Simulation summary

According to r²SCAN with semicore states, a Zn atom (bonded to 4 O at 1.97 to 2.02 Å) in amorphous InGaZnO4 of low density (4.75 g/cm³) (defect-free, quenched sample 5) (remark: such values missed their lab check; a learned potential made the glass) has a quadrupole coupling C_Q of ⁶⁷Zn of 30.9 MHz.